With DFT (r2SCAN), we obtain for FeRe2Si in #44 (remark: the magnetic order is undecided) a maximum on-site magnetic moment of 2.11 Bohr magnetons, a spontaneous magnetization of 0.43 T and a spin polarization ratio at the Fermi energy (absolute value) of 4 %.
Calculations on IrO6ScSr2 in #12 with DFT (r2SCAN) yield a maximum on-site magnetic moment of 0.83 Bohr magnetons, a spontaneous magnetization of 0.18 T, a spin polarization ratio at the Fermi energy (absolute value) of 100 % and a magnetic energy difference ΔE = E_other − EFM (lowest-energy other order) of 34 meV per magnetic atom.
Calculations on Co2Ir in Cm with r²SCAN+rVV10 yield a maximum on-site magnetic moment of 2.07 Bohr magnetons, a spontaneous magnetization of 1.39 T, a spin polarization ratio at the Fermi energy (absolute value) of 43 % and a magnetic energy difference ΔE = E_other − EFM (lowest-energy other order) of 70 meV per magnetic atom.
Calculations on Fe8VZr3 in #160 with DFT (r2SCAN) yield a maximum on-site magnetic moment of 2.51 Bohr magnetons, a spontaneous magnetization of 0.89 T, a spin polarization ratio at the Fermi energy (absolute value) of 25 % and a magnetic energy difference ΔE = E_other − EFM (lowest-energy other order) of -50 meV per magnetic atom.
Calculations on ErSiTa in #129 with DFT (PBEsol) (remark: 4f moments left out; the magnetic order is undecided) yield a maximum on-site magnetic moment of 0.12 Bohr magnetons, a spontaneous magnetization of 0.08 T and a spin polarization ratio at the Fermi energy (absolute value) of 7 %.
With hybrid DFT (HSE06), we obtain for EuB2O4 in Pbcn (remark: the magnetic order is undecided) a maximum on-site magnetic moment of 6.81 Bohr magnetons, a spontaneous magnetization of 0.93 T and a magnetic energy difference ΔE = E_other − EFM (lowest-energy other order) of 0.0 meV per magnetic atom.
With DFT (r2SCAN), we obtain for Ni3Rh2 in #166 a maximum on-site magnetic moment of 1.01 Bohr magnetons, a spontaneous magnetization of 0.74 T, a spin polarization ratio at the Fermi energy (absolute value) of 60 % and a magnetic energy difference ΔE = E_other − EFM (lowest-energy other order) of 29 meV per magnetic atom.
With DFT (r2SCAN), we obtain for 6H-perovskite Ba3Ir2O9Sc (remark: the magnetic order is undecided) a maximum on-site magnetic moment of 0.14 Bohr magnetons, a spontaneous magnetization of 0.04 T, a spin polarization ratio at the Fermi energy (absolute value) of 19 % and a magnetic energy difference ΔE = E_other − EFM (lowest-energy other order) of 1 meV per magnetic atom.